Calculated properties

| Compound | System | Method | Remark | Result |
|---|---|---|---|---|
| vapor-phase conversion of Pt(CH3)2 into PtH(CH3O)(CH3)2 via CH3OH oxidative addition | - | ωB97X-D3(BJ) | - | activation entropy at 298 K and 1 bar (from separated reactants, singlet path) -158.6 J/(mol K); zero-point contribution to the activation enthalpy (from separated reactants, singlet path) -5.0 kJ/mol |
| the gas-phase ligand exchange In(CH3)3 + SiH2I2 → In(CH3)2I + SiH2ICH3 | - | ωB97X-D3(BJ) | - | activation entropy at 298 K and 1 bar (from separated reactants, singlet path) -195.1 J/(mol K); zero-point contribution to the activation enthalpy (from separated reactants, singlet path) 7.9 kJ/mol |
| gas-phase protolysis Ru(C2H5)Cp(CO)2 + CH3OH → Ru(C2H5)(CH3O)(CO)2 + CpH | - | ωB97X-D3(BJ) | - | activation entropy at 298 K and 1 bar (from separated reactants, singlet path) -176.9 J/(mol K); zero-point contribution to the activation enthalpy (from separated reactants, singlet path) -11.6 kJ/mol |
| gas-phase reaction of MoF6 with (CH3)3CNH2 to form Mo((CH3)3CNH)F5 by proton transfer and HF elimination | - | ωB97X-D3(BJ) | - | activation entropy at 298 K and 1 bar (from separated reactants, singlet path) -179.4 J/(mol K); zero-point contribution to the activation enthalpy (from separated reactants, singlet path) 1.5 kJ/mol |
| gas-phase protolysis CoCp(CO)2 + CH3OH → Co(CH3O)(CO)2 + CpH | - | ωB97X-D3(BJ) | - | activation entropy at 298 K and 1 bar (from separated reactants, triplet path) -134.5 J/(mol K); zero-point contribution to the activation enthalpy (from separated reactants, triplet path) -16.7 kJ/mol |
| oxidative addition reaction Rh(Me-amd)(CO)(g) + NH3(g) → RhH(Me-amd)(NH2)(CO)(g) | Me-amd: N,N'-dimethylacetamidinate | ωB97X-D3(BJ) | - | activation entropy at 298 K and 1 bar (from separated reactants, singlet path) -154.3 J/(mol K); zero-point contribution to the activation enthalpy (from separated reactants, singlet path) -3.0 kJ/mol |
| the gas-phase abstraction Ni(tmeda)Cl2 + SiH3 → Ni(tmeda)Cl + SiH3Cl | tmeda: tetramethylethylenediamine | ωB97X-D3(BJ) (ωB97X-V for some structures) | - | activation entropy at 298 K and 1 bar (from separated reactants, doublet path) -167.3 J/(mol K); zero-point contribution to the activation enthalpy (from separated reactants, doublet path) 6.1 kJ/mol |
| gas-phase reaction HfCpCl3 + Si(NH2)4 → Hf(NHSi(NH2)3)CpCl2 + HCl | second reactant: a molecular model of an amino group; surface modeled: silicon nitride | ωB97X-D3(BJ) | another of the model's groups binds in the highest saddle, which may lie too low | activation entropy at 298 K and 1 bar (from separated reactants, singlet path) -206.5 J/(mol K); zero-point contribution to the activation enthalpy (from separated reactants, singlet path) -2.5 kJ/mol |
| ligand redistribution WF6(g) + Al(CH3)3(g) → W(CH3)F5(g) + Al(CH3)2F(g) | - | ωB97X-D3(BJ) | - | activation entropy at 298 K and 1 bar (from separated reactants, singlet path) -172.2 J/(mol K); zero-point contribution to the activation enthalpy (from separated reactants, singlet path) 7.3 kJ/mol |
| gas-phase ligand-exchange reaction ZrCl4 + SiH3N(CH3)2 → Zr(N(CH3)2)Cl3 + SiH3Cl | - | ωB97X-D3(BJ) | - | activation entropy at 298 K and 1 bar (from separated reactants, singlet path) -183.6 J/(mol K); zero-point contribution to the activation enthalpy (from separated reactants, singlet path) 5.4 kJ/mol |
| gas-phase reaction Hf(CH3)2Cp2 + HOSiH2OSiH2OH → Hf(OSiH2OSiH2OH)(CH3)2Cp + CpH | second reactant: a molecular model of a pair of neighbouring silanols; surface modeled: silica | ωB97X-D3(BJ) | another of the model's groups binds in the highest saddle, which may lie too low | activation entropy at 298 K and 1 bar (from separated reactants, singlet path) -217.0 J/(mol K); zero-point contribution to the activation enthalpy (from separated reactants, singlet path) -10.6 kJ/mol |
| gas-phase protolysis Ru(EtCp)2 + HI → Ru(EtCp)I + EtCpH | EtCpH: 1-ethylcyclopentadiene | ωB97X-D3(BJ) | - | activation entropy at 298 K and 1 bar (from separated reactants, singlet path) -147.2 J/(mol K); zero-point contribution to the activation enthalpy (from separated reactants, singlet path) 12.7 kJ/mol |
| gas-phase abstraction Ru(CH2CHCHCH2)(PhEt) + H → Ru(cyclo[C(CH2CH2)CHCHCHCHCH])(CH2CHCHCH2) + H2 | PhEt: ethylbenzene | ωB97X-D3(BJ) | - | activation entropy at 298 K and 1 bar (from separated reactants, doublet path) -102.3 J/(mol K); zero-point contribution to the activation enthalpy (from separated reactants, doublet path) -5.9 kJ/mol |
| gas-phase reaction of TaCl5 with CH3CH(CH3)OH to form Ta(CH3CH(CH3)O)Cl4 by proton transfer and HCl elimination | - | ωB97X-D3(BJ) | - | activation entropy at 298 K and 1 bar (from separated reactants, singlet path) -178.1 J/(mol K); zero-point contribution to the activation enthalpy (from separated reactants, singlet path) -9.2 kJ/mol |
| gas-phase reaction Hf(CH3)2Cp2 + SiH(NH2)3 → HfH(CH3)Cp2 + Si(CH3)(NH2)3 | second reactant: a molecular model of a hydride on nitride; surface modeled: silicon nitride | ωB97X-D3(BJ) | - | activation entropy at 298 K and 1 bar (from separated reactants, singlet path) -215.9 J/(mol K); zero-point contribution to the activation enthalpy (from separated reactants, singlet path) 13.1 kJ/mol |
| H + CrO2Cl2 → HCl + CrO2Cl (abstraction, gas phase) | - | ωB97X-D3(BJ) | - | activation entropy at 298 K and 1 bar (from separated reactants, doublet path) -78.6 J/(mol K); zero-point contribution to the activation enthalpy (from separated reactants, doublet path) 1.2 kJ/mol |
| gas-phase ligand exchange Cu(dmap)2 + Si2H6 → CuH(dmap) + CH3N(CH3)CH2CH(CH3)OSiH2SiH3 | dmap: 1-dimethylamino-2-propoxide | ωB97X-D3(BJ) | - | activation entropy at 298 K and 1 bar (from separated reactants, doublet path) -176.9 J/(mol K); zero-point contribution to the activation enthalpy (from separated reactants, doublet path) 5.5 kJ/mol |
| gas-phase reaction Si(CH3)3(N(CH3)2) + SiF(OH)(OSiH3)2 → Si(CH3)3(OSiF(OSiH3)2) + HN(CH3)2 | second reactant: a molecular model of a silanol beside a fluoride; surface modeled: silica | ωB97X-D3(BJ) | - | activation entropy at 298 K and 1 bar (from separated reactants, singlet path) -231.7 J/(mol K); zero-point contribution to the activation enthalpy (from separated reactants, singlet path) 15.1 kJ/mol |
| ligand redistribution WO2Cl2(g) + Si2H6(g) → WH(O)2Cl(g) + SiH3SiH2Cl(g) | - | ωB97X-D3(BJ) | - | activation entropy at 298 K and 1 bar (from separated reactants, singlet path) -164.1 J/(mol K); zero-point contribution to the activation enthalpy (from separated reactants, singlet path) 6.3 kJ/mol |
| ligand redistribution Nb(CH3)3Cl2(g) + SiH2Cl2(g) → Nb(CH3)2Cl3(g) + SiH2ClCH3(g) | - | ωB97X-D3(BJ) | - | activation entropy at 298 K and 1 bar (from separated reactants, singlet path) -194.4 J/(mol K); zero-point contribution to the activation enthalpy (from separated reactants, singlet path) 8.6 kJ/mol |
| H + AlH(CH3)2 → H2 + AlH(CH2)(CH3) (abstraction, gas phase) | - | ωB97X-D3(BJ) | - | activation entropy at 298 K and 1 bar (from separated reactants, doublet path) -90.5 J/(mol K); zero-point contribution to the activation enthalpy (from separated reactants, doublet path) -5.0 kJ/mol |
| ligand redistribution WOCl4(g) + Zn(C2H5)2(g) → WO(C2H5)Cl3(g) + Zn(C2H5)Cl(g) | - | ωB97X-D3(BJ) (ωB97X-V for some structures) | - | activation entropy at 298 K and 1 bar (from separated reactants, singlet path) -188.2 J/(mol K); zero-point contribution to the activation enthalpy (from separated reactants, singlet path) 1.3 kJ/mol |
| gas-phase abstraction Ru(C2H5)Cp(CO)2 + CH3 → Ru(CH3CH)Cp(CO)2 + CH4 | - | ωB97X-D3(BJ) | - | activation entropy at 298 K and 1 bar (from separated reactants, doublet path) -132.8 J/(mol K); zero-point contribution to the activation enthalpy (from separated reactants, doublet path) -3.9 kJ/mol |
| gas-phase addition pathway from MoO2I2 + HCl to MoO(OH)ClI2 | - | ωB97X-D3(BJ) | - | activation entropy at 298 K and 1 bar (from separated reactants, singlet path) -146.3 J/(mol K); zero-point contribution to the activation enthalpy (from separated reactants, singlet path) 0.1 kJ/mol |